First-principles data

Formula; Case; Functional; Remark; IR intensity per cell from the dynamic dipole normal to the surface [km/mol]
alpha-cristobalite SiO₂ (101) surface carrying 4.9 × 10¹⁴ single silanols/cm²; band of the O-H stretch of OH bonded to Sn (3 modes per cell) at the reacting site before the step Sn-O-H* + HfCl4 → Sn-O-HfCl3* + HCl (earlier: SnCl4 binds at O-H and loses Cl as HCl, then H2O replaces the grafted group's Cl with OH, releasing HCl (three times)), lateral cell size 1.6 nm²; r²SCAN+rVV10; not checked against measurements; 57